Simulation summary

HSE06 on r2SCAN geometries run on InGaZnO4 in the amorphous phase, In atom (neighbours O at 2.14, 2.16, 2.24, 2.27, 2.32 and 2.35 Å; nearest metal Zn at 3.15 Å; 3.85 Å from the defect) at an O vacancy (charge +1; the missing O was bonded to 1 In and 3 Ga; nearest metals Ga at 2.0 Å, Ga at 2.3 Å, Ga at 2.4 Å, In at 2.5 Å and Ga at 3.7 Å) (remark: not checked against measurements; a learned potential made the glass; it may ionize in a larger cell; this method's Ga and In couplings were 30 to 70% too small in two measured radicals; the isotropic part lacks core polarization; this form is never the stable one in HSE06) finished: isotropic ¹¹⁵In hyperfine coupling = 86.1 MHz, principal ¹¹⁵In hyperfine value (smallest in size) = 85.5 MHz, principal ¹¹⁵In hyperfine value (middle in size) = 86.0 MHz, principal ¹¹⁵In hyperfine value (largest in size) = 87.0 MHz